Within r2SCAN, from the optical spectrum, V2Mn3Ga [Cmmm] is found to have a plasma frequency ωp of the free electrons of 3.81 eV.
Nb was studied in r2SCAN, from the optical spectrum, where its plasma frequency ωp of the free electrons equals 9.25 eV. In experiments on it, the plasma energy is 7.91 eV (from infrared Drude fit, optical).
PrNdSb4 [C2/m] (wavelength: 633, thickness: 10) was studied in r2SCAN, from the optical spectrum, where its plasma frequency ωp of the free electrons equals 3.93 eV.
SrLa3Te4 [Cmmm] (wavelength: 633, thickness: 10) was studied in PBEsol, from the optical spectrum, where its plasma frequency ωp of the free electrons equals 3.87 eV.
ScPdSi [Pnma] was studied in r2SCAN, from the optical spectrum, where its plasma frequency ωp of the free electrons equals 3.18 eV.
HfCu6Al6 [Immm] was studied in r2SCAN, from the optical spectrum, where its plasma frequency ωp of the free electrons equals 5.15 eV.
Within r2SCAN, from the optical spectrum, Na2PdP [Cmcm] is found to have a plasma frequency ωp of the free electrons of 2.74 eV.
Within r2SCAN, from the optical spectrum, Pd2Al13 [P-1] is found to have a plasma frequency ωp of the free electrons of 6.65 eV.
AlTi2V2N3 [P63/mmc] (wavelength: 633, thickness: 10) was studied in PBEsol, from the optical spectrum, where its plasma frequency ωp of the free electrons equals 2.98 eV.
Hf5Al2C3 [R-3m] (wavelength: 633, thickness: 10) was studied in PBEsol, from the optical spectrum, where its plasma frequency ωp of the free electrons equals 3.73 eV.
Zr3InC2 [P63/mmc] was studied in r2SCAN, from the optical spectrum, where its plasma frequency ωp of the free electrons equals 3.56 eV.
Ba3Ti3O8 [C2/m] was studied in r2SCAN, from the optical spectrum, where its plasma frequency ωp of the free electrons equals 1.83 eV.
Within r2SCAN, from the optical spectrum, PrSbTe [P4/nmm] is found to have a plasma frequency ωp of the free electrons of 4.17 eV.
Within r2SCAN, from the optical spectrum, Fe6Co [R-3m] is found to have a plasma frequency ωp of the free electrons of 5.85 eV.
Within r2SCAN, from the optical spectrum, U2Ga3Al [P63/mmc] is found to have a plasma frequency ωp of the free electrons of 2.36 eV.
Ho4Mn3RuSi4 [Pm] (wavelength: 555, thickness: 200) was studied in r2SCAN, from the optical spectrum, where its plasma frequency ωp of the free electrons equals 1.55 eV.
Rh6Sn4B [P63/mmc] was studied in r2SCAN, from the optical spectrum, where its plasma frequency ωp of the free electrons equals 2.55 eV.
Within r2SCAN+rVV10, from the optical spectrum, In4Bi3As [Pm-3m] is found to have a plasma frequency ωp of the free electrons of 7.09 eV.
Within PBEsol, from the optical spectrum, Cu2TeSe2 [C2/m] (wavelength: 555, thickness: 200) is found to have a plasma frequency ωp of the free electrons of 4.76 eV.
PrY3Zn2 [P4/mmm] was studied in r2SCAN, from the optical spectrum, where its plasma frequency ωp of the free electrons equals 2.80 eV.
Within r2SCAN, from the optical spectrum, Ti8Rh7Al15 [Imm2] is found to have a plasma frequency ωp of the free electrons of 1.37 eV.
LaPd5 [P6/mmm] was studied in r2SCAN, from the optical spectrum, where its plasma frequency ωp of the free electrons equals 4.00 eV.
Within r2SCAN+rVV10, from the optical spectrum, ScTe [P63/mmc] is found to have a plasma frequency ωp of the free electrons of 2.33 eV.
Fe5Ni [Cmmm] was studied in r2SCAN, from the optical spectrum, where its plasma frequency ωp of the free electrons equals 6.42 eV.
Within r2SCAN, from the optical spectrum, Pd13Te2 [P-1] is found to have a plasma frequency ωp of the free electrons of 3.22 eV.
Within r2SCAN, from the optical spectrum, Sc2BiTe [R-3m] is found to have a plasma frequency ωp of the free electrons of 4.02 eV.
Within r2SCAN, from the optical spectrum, V2Mn3Al [P-3m1] is found to have a plasma frequency ωp of the free electrons of 3.91 eV.
Within r2SCAN, from the optical spectrum, cubic NaWO3 is found to have a plasma frequency ωp of the free electrons of 5.40 eV.
Ca3IrSi3 [Cmcm] was studied in r2SCAN, from the optical spectrum, where its plasma frequency ωp of the free electrons equals 2.93 eV.
BiPt2Te3 [P-3m1] (wavelength: 633, thickness: 10) was studied in r2SCAN+rVV10, from the optical spectrum, where its plasma frequency ωp of the free electrons equals 4.61 eV.
TiTa5C5 [C2/m] was studied in r2SCAN, from the optical spectrum, where its plasma frequency ωp of the free electrons equals 3.94 eV.
Within r2SCAN+rVV10, from the optical spectrum, RbSrNb2O6 [P4/mmm] is found to have a plasma frequency ωp of the free electrons of 3.83 eV.